Formula	Symmetry	System	Functional	Remark	Result	lab value
ordered W0.5Mo0.5Te2	-	nanosheet	HSE06@PBE	-	electron affinity (EA) 3.34 eV	-
Li6GeWS8	P-42m	-	DFT-r2SCAN	-	heat of formation -1.03 eV atom⁻¹	-
MnP-type WP	Pnma	-	LDA (VWN)	-	N(E) within ~0.2 eV of EF 0.424 states/eV per atom	-
VW2N3	R32	R32 order with 58% unlike pairs	DFT (LDA)	-	mass per unit volume 13.70 g cm⁻³; ⟨dNN⟩ 2.096 Å; lattice parameter a 4.834 Å; c lattice constant 16.55 Å	-
Mn2AuZn	P4/mmm	+2.25% shear strain between [001] and [110]	DFT-PBEsol	-	magnetic moment 0.00 Bohr magnetons per atom	-
GeSi11	P-4m2	-	GFN1-xTB (tight binding)	-	V/N 22.2 A^3/atom	-
HFeSe2	Pnnm	+2.4% biaxial strain in the (001) plane	PW91	-	magnetic moment 0.29 Bohr magnetons per atom	-
NdFe6Ga6	Immm	-	DFT-PBE	-	heat of formation -0.28 eV atom⁻¹	-
BaInAs	I41md	-	DFT-PBEsol	-	N(E) within ~0.2 eV of EF 0.360 states/eV per atom	-
cubic SrHfO3	-	-	HSE06@PBE	-	calculated Eg 5.51 eV	band gap = 6.1 eV (cubic perovskite)
PdNi	R-3m	+0.75% biaxial strain in the (0001) plane	SevenNet-0 (machine-learned potential)	-	strain energy 1.209 meV per atom; average in-plane normal stress (+ tensile, − compressive) 1.882 GPa	-
Hf3SnSe8	P-3m1	-	HSE06@PBE	-	calculated minimum vertical band gap 1.723 eV	-
Sc2InN3	C2/m	-	SevenNet-0 (machine-learned potential)	-	heat of formation -1.24 eV atom⁻¹	-
ordered Ge0.75Si0.25	R3m	-3% biaxial strain in the (10-10) plane	PET-OMAD-S (machine-learned potential)	-	lowest ω_opt(Γ) (< 0 if imaginary) 57.83 cm-1	-
Pd5Cu2	C2/m	+5.4% shear strain between [100] and [010]	DFT-PBEsol	-	N(E) within ~0.2 eV of EF 1.262 states/eV per atom	-
TaNbO5	P2/m	+1.5% shear strain between [001] and [010]	PET-OMat-S (machine-learned potential)	-	strain energy -0.037 meV per atom; shear stress 0.545 GPa	-
RuFe3Si4	R3	-0.5% biaxial strain in the (0001) plane	PET-OMat-S (machine-learned potential)	-	V/N 11.5 A^3/atom	-
baddeleyite-type TaNO	-	+1.6% biaxial strain in the (010) plane, other dimensions held	DFT (LDA)	-	strain energy 10.50 meV per atom; average in-plane normal stress (+ tensile, − compressive) 10.19 GPa	-
ScAlO3	R32	-0.75% biaxial strain in the (11-20) plane	AM05	-	calculated minimum vertical band gap 4.491 eV	-
SnPbSi2O8	Pmmm	-	SevenNet-l3i5 (machine-learned potential)	-	V/N 10.9 A^3/atom	-
LaZrNO2	Pmma	at 5 GPa	revPBE	-	CBM effective mass 0.51 m₀	-
VCuO4	Imma	+1% uniaxial strain along [001]	DFT-PBE	-	strain energy -0.084 meV per atom; uniaxial stress (tension positive) 0.242 GPa	-
Ruddlesden-Popper Sr2TiO4	-	+2% biaxial strain in the (110) plane	LAK	doubtful	CBM effective mass 0.71 m₀	-
Ge2SbAuTe5	P3m1	-	rev-vdW-DF2	-	heat of formation -0.05 eV atom⁻¹	-